Simulation summary

In$_{3}$MoO$_{7}$ in #4 was studied in r2SCAN+U, where its average atomic basin volume of indium from Bader analysis equals 12.0 Å³, its average atomic basin volume of molybdenum from Bader analysis equals 9.4 Å³ and its average atomic basin volume of oxygen from Bader analysis equals 12.6 Å³.
Within r2SCAN+U, Li$_{5}$O$_{5}$U in #12 is found to have an electron effective mass along b of 2.0 mₑ, a conduction-band effective mass at 6° from the a axis of 14 mₑ and an electron effective mass at 6° from the normal to the ab plane of 22 mₑ.
CuMg$_{2}$ in #70 was studied in r2SCAN meta-GGA, where its optical absorption per unit volume of a small spherical particle in water between 400 and 700 nm equals 10 μm²/μm³ and its optical absorption per unit volume of a small spherical particle in water between 700 and 1350 nm equals 1.7 μm²/μm³.
BaPt$_{2}$Y in #123 was studied in r2SCAN meta-GGA, where its volume equals 24.4 Å3/atom.
Bi$_{2}$Pd$_{3}$S$_{2}$ in #199 was studied in r2SCAN meta-GGA, where its interband ε$_{2}$ at 0.5 eV equals 56, its interband ε$_{2}$ at 0.75 eV equals 38, its interband ε$_{2}$ at 1 eV equals 36, its interband ε$_{2}$ at 1.25 eV equals 28, its interband ε$_{2}$ at 1.5 eV equals 22 and its interband ε$_{2}$ at 2 eV equals 16.
Within r2SCAN meta-GGA, CrFeN$_{2}$ in #122 is found to have an ε′(633 nm) of 8.5 and a dielectric loss factor ε″ at 633 nm wavelength of 12.
Within r2SCAN+rVV10, As$_{2}$GeLa$_{4}$S in #10 is found to have a La 5d orbital occupancy per atom of 1.9, a La 4f orbital occupancy per atom of 0.2, a mean energy of the filled lanthanum 4f states measured from the Fermi level of -1.55 eV, a Ge 4s orbital occupancy per atom of 1.4, a mean energy of the filled germanium 4s states measured from the Fermi level of -7.19 eV and a Ge 4p orbital occupancy per atom of 3.1.
Within r2SCAN meta-GGA, Np$_{2}$O$_{9}$P$_{2}$ in #64 is found to have a total magnetic moment per atom of 0.46 Bohr magnetons per atom.
Within r2SCAN+U, CrO$_{6}$PaZr in #163 is found to have a Cr 3d orbital occupancy per atom of 4.0, an occupied Cr 3d band centre relative to the VBM of -2.20 eV, a Pa 6d orbital occupancy per atom of 1.5, an occupied Pa 6d band centre relative to the VBM of -3.71 eV, a Pa 5f orbital occupancy per atom of 1.5 and an occupied Pa 5f band centre relative to the VBM of -2.18 eV.
Within r2SCAN meta-GGA, La$_{2}$Pd$_{2}$Y in #127 is found to have an interband ε$_{2}$ at 3 eV of 10 and an interband ε$_{2}$ at 5 eV of 6.2.
InRu$_{6}$Y$_{12}$ in #204 was studied in r2SCAN meta-GGA, where its m(Y) equals 0.03 μB, its m(Ru) equals 0.06 μB and its m(In) equals -0.05 μB.
Within r2SCAN+rVV10, Ag$_{2}$C$_{2}$O$_{6}$Sr in #147 is found to have a m$_{h}$ (∥ ab) of 2.7 mₑ and a hole effective mass along c of 47 mₑ.